First-principles data

At the r²SCAN ΔSCF on r²SCAN+rVV10 geometries level, a surface Ir atom (bonded to 9 Ir, and to Cl of the adsorbate; 1.2 Å below the adsorbate-free surface's top heavy atom; one of 3 alike) beside reacted SiCl4 (split into Cl3Si (on Ir and O) and Cl (on Ir)) on 0.25 ML O(fcc)/Ir(111)-(2×2) (coverage 0.98 per nm²) (remark: its lab check passed, but had no case like this; other products may be lower) shows an Ir 4f7/2 BE (vs. E_F, one-point calibration to experiment) of 60.39 eV, a ΔE_B(Ir 4f7/2) relative to the substrate line of -0.42 eV, an initial-state term of ΔE_B(Ir 4f7/2) relative to the substrate line of -0.43 eV and a final-state component of the Ir 4f7/2 CLS (referenced to the substrate line) of 0.01 eV.